[hybrid DFT (HSE06)] Sc₂SiS, film with its surfaces parallel to the (112̄0) planes, around 7 Å thick, {110} surface in the parent cubic setting, substitutional In on the outermost Sc sites (remark: doubtful): work function φ = 4.09 eV
[vdW-DF-C09] V₇Cr(100) (I4/mmm), slab thickness = 10.4 Å: work function φ = 4.49 eV
[hybrid DFT (HSE06)] Pd₃Ge₄(112̄0) (R3̄m), slab thickness = 5.9 Å: work function φ = 4.70 eV
[HISS] FeAs, film with its surfaces parallel to the (001) planes, ≈9 Å thick, As → Sb substitution at the outermost As sites (remark: doubtful): work function φ = 4.99 eV
[HISS] Ta2VFe (Fm-3m), (110) surface, 6.5 Å film: work function φ = 4.83 eV
[DFT (PBEsol)] ZrPd₂Si₂(010) (Cmc2₁), slab thickness = 16.8 Å: work function φ = 4.42 eV
[DFT (r2SCAN)] AuSnSb2 (I-42d), (110) surface, 4.5 Å film: work function φ = 4.78 eV
[DFT (PBEsol)] Sc₂Ir₆B(111) (Fm3̄m), slab thickness = 18.4 Å: work function φ = 5.22 eV
[DFT (r2SCAN)] HfTiN₂(112̄0) (P6₃/mmc), slab thickness = 4.6 Å: work function φ = 3.31 eV
[hybrid DFT (HSE06)] TiNi4 (I4/m), (110) surface, 11.9 Å film: work function φ = 4.13 eV
[DFT (PBEsol)] Au₅Ag₆Sn(001) (Immm), slab thickness = 6.1 Å: work function φ = 4.77 eV
[DFT (r2SCAN)] Sc₅RhGa₄(101) (P4/mmm), slab thickness = 12.9 Å: work function φ = 3.47 eV
[DFT (PBEsol)] TaSn₂(112̄0) (P6₂22), slab thickness = 8.9 Å: work function φ = 4.21 eV
[rev-vdW-DF2] Hf₃TiP₄(112̄0) (P3m1), slab thickness = 5.4 Å: work function φ = 4.48 eV
[DFT (PBEsol)] WRuNiSi₃(112̄0) (R3m), slab thickness = 7.8 Å: work function φ = 4.83 eV
[DFT (r2SCAN)] La₅P₄As(001) (Immm), slab thickness = 10.6 Å: work function φ = 3.25 eV